r2SCAN gives As substituting for S (site 1 of 3) in a sheet of TaSn₂S₃Se₃ (1 in 9) (remark: doubtful) a workfunction of 5.50 eV.

rSCAN gives a nanosheet of NbSe₂ a workfunction of 5.70 eV.

PBEsol gives the TiMoN₂ (101̄0) surface [P3̄m1, trigonal] (4.9 Å film) a workfunction of 4.38 eV.

LDA predicts that the (11-20) surface of CoZnAsBr [R3m] (7.0 Å film) has a workfunction of 4.71 eV.

LDA predicts that the corundum-type Ti₂O₃ (0001) surface [R3̄c, rhombohedral] (9.3 Å film) has a workfunction of 3.39 eV. When Ti2O3 (R-3c) is measured, the work function is 3.9 eV (single crystal, (10-12) face, UHV cleaved).

PBE gives a nanosheet of Sn₂Ge₂H a workfunction of 4.48 eV.

PBEsol gives the PtCu₅ (100) surface [C2/m, monoclinic] (5.2 Å film) a workfunction of 4.64 eV.

PBE gives a slab model of the (110) surface of HfNiSi (about 10 Å thick (on the ordered crystal's own axes), with Pd for the outermost Hf) a workfunction of 4.63 eV.